DFT results

* delafossite copper(I) ferrite, (01-12) face: r2SCAN+U+rVV10 surface energy σ 1.0 J/m²